DFT results

When an added F atom (bonded to 1 Al at 1.83 Å and 1 Ga at 1.95 Å with an angle of 133°; 0.7 Å into the amorphous In3GaZn2O8 from the interface) at an O vacancy with added 2 F (charge 0; 0.7 Å into the amorphous In3GaZn2O8 from the interface) in a stack of a-Al2O3-coated a-In3GaZn2O8 is calculated with r2SCAN ΔSCF on HSE06 geometries (remark: atoms' shifts narrowly missed their lab check; one small model of the interface), the core-level F 1s binding energy (from the valence band maximum of amorphous In3GaZn2O8, calibrated to one measured line) is 683.81 eV.
We ran PBEsol ΔSCF on r2SCAN+rVV10 geometries on an F atom (in ClF2; bonded to Cl; F-Cl 1.64 Å) of reacted ClF3 (split into ClF2 (on O) and F (on Ti)) on bare anatase TiO2(101) (coverage 0.86 per nm²) (remark: its lab check passed, but had no case like this; other products may be lower; less sure, as electrons probably drifted into a level that the hole pulls down) and found that its core-level F 1s binding energy (from the vacuum level of the adsorbate-free surface, calibrated to one measured line) is 691.88 eV.
We ran r2SCAN ΔSCF on HSE06+D3(BJ) geometries on an added F atom (bonded to 1 Hf at 1.91 Å; 1.5 Å into the amorphous HfO2 from the interface) at an O dangling bond (backed by one Hf) with F in place of the O (charge 0; 1.5 Å into the amorphous HfO2 from the interface) in a stack of amorphous HfO2/monolayer WS2 stack (remark: atoms' shifts narrowly missed their lab check; one small model of the interface) and found that its core-level F 1s binding energy (from the valence band maximum of monolayer WS2, calibrated to one measured line) is 682.84 eV.
We ran r2SCAN ΔSCF on r2SCAN+rVV10 geometries on an F atom (in F5W; bonded to W, and to Hf of the surface; F-W 1.98 Å, F-surface Hf 2.17 Å) of the adsorbed product of the step WF6 → WF5* + F* on clean m-HfO2(-111) (surface coverage 0.76 nm⁻²) (remark: its lab check passed, but had no case like this; the product may have lower forms) and found that its core-level F 1s binding energy (from the vacuum level of the adsorbate-free surface, calibrated to one measured line) is 691.08 eV.